Simulation summary

According to r2SCAN on r2SCAN+rVV10 geometries, an isolated slab with 8 metal-atom layers built from bulk P21/c ZrO2 in the (-101) orientation (with 3 HCl taken up on each face per 35 Å² cell) (remark: not checked against measurements) has a specific surface energy (mean of both faces, relative to the crystal and free HCl at 0 K) of -0.30 J/m², an excess energy over the bulk monoclinic (P21/c) polymorph and free HCl molecules at 0 K of -83.9 meV per cation and an integral adsorption energy per HCl, starting from the uncovered film (negative for exothermic uptake) of -1.302 eV. At the PBEsol on r2SCAN+rVV10 geometries level, a slab model of the orthorhombic Pca21 HfO2 (100) surface (free-standing, 6 cation layers) (polar axis c, with 1 × (3 O replaced by 2 N) on each face per 25 Å² cell) (remark: not checked against measurements) shows a specific surface energy (mean of both faces, relative to the crystal and free NH3 and H2O at 0 K) of 5.13 J/m², an E_form referenced to monoclinic P21/c bulk and free molecular NH3 and H2O at 0 K of 1407.2 meV per cation, a ΔE_bulk of the parent phase relative to the m-phase (P21/c) of 60.0 meV per cation, a reaction energy per 3 O replaced by 2 N in the bare film, consuming NH3 and releasing H2O (negative if favorable) of 5.508 eV and an absolute electrostatic potential energy difference between the vacuum regions on either side of the slab of 0.01 eV.